crystal & symmetry & method & remark & magnetic moment [μB per atom] \\
\hline
NiS$_8$Ti$_4$ & C2/m, monoclinic & DFT (r2SCAN) & - & 0.00 \\
Cd2SnGeP4 & I-4 & r2SCAN+rVV10 & - & 0.00 \\
Ag$_2$Ga$_2$STe$_3$ & C2, monoclinic & DFT (r2SCAN) & - & 0.00 \\
N$_2$TiZr$_2$ & R$\bar{3}$m, rhombohedral & DFT (r2SCAN) & the magnetic order is undecided & 0.03 \\
AgGaTe$_2$ & I$\bar{4}$2d, tetragonal & DFT (r2SCAN) & - & 0.00 \\
V2Se & P4/nmm & r2SCAN+rVV10 & the magnetic order is undecided & 0.00 \\
ZnMn2O4 & I41/amd & r2SCAN+U & - & 0.00 \\
Al$_2$Ca$_5$O$_{14}$Si$_3$ & C2/c, monoclinic & DFT (r2SCAN) & - & 0.00 \\